Task: estimate the r2SCAN+U result for Mn₃SnO₈ (space group No. 166).
Answer: mean spins with what they induce (Mn) 3 μB

Task: estimate the DFT-r2SCAN result for CrFeCo₂ (space group No. 123).
Answer: mean spins with what they induce (Cr) 3.17 μB, mean spins with what they induce (Fe) 2.55 μB and mean spins with what they induce (Co) 1.22 μB

Task: estimate the DFT-r2SCAN result for TiMnRhGa (space group I-4m2).
Answer: mean spins with what they induce (Mn) 4.03 μB

Task: estimate the r2SCAN+U result for FeAs₂O₄ (space group No. 135).
Answer: mean spins with what they induce (Fe) 4 μB

Task: estimate the r2SCAN+U result for Ca₂CoHfO₆ (space group No. 14) (remark: Some of its fitted couplings may be false, so none of these values can be relied on).
Answer: mean spins with what they induce (Co) 1 μB

Q: What does DFT-r2SCAN give for LiGdOSe (space group No. 129)?
A: The mean spins with what they induce (Gd) is 7 μB.

Task: estimate the DFT-r2SCAN result for NaRuO2F2 (space group P21/c).
Answer: mean spins with what they induce (Ru) 2.09 μB

Q: What does DFT-r2SCAN give for BaAg2ZnF8 (space group P-1)?
A: The mean spins with what they induce (Ag) is 1 μB.

Task: estimate the r2SCAN+rVV10 result for Cs₂LaGdS₄ (space group No. 164).
Answer: mean spins with what they induce (Gd) 7 μB

Q: What does r2SCAN+U give for RaGd₂CoO₅ (space group No. 71)?
A: The mean spins with what they induce (Gd) is 7 μB and the mean spins with what they induce (Co) is 3 μB.

Q: What does r2SCAN+rVV10 give for KIrCl₆ (space group No. 15)?
A: The mean spins with what they induce (Ir) is 2 μB.

Task: estimate the DFT-r2SCAN result for GaAl₂CrS₆ (space group No. 15).
Answer: mean spins with what they induce (Cr) 3 μB